Calculated properties

- monoclinic LaS₆Sc₃ [C2/m]: r2SCAN V_avg (vs. Li, lower cutoff 0.05 V) 0.46 V, gravimetric Li capacity (0.05 V lower cut-off) 575 mAh/g, ΔV/V0 after Li uptake to a lower cutoff of 0.05 V 46 %
- Cu3Nb2O8 [P-1]: r2SCAN V_avg (vs. Li, lower cutoff 0.05 V) 1.31 V, gravimetric Li capacity (0.05 V lower cut-off) 930 mAh/g, ΔV/V0 after Li uptake to a lower cutoff of 0.05 V 91 %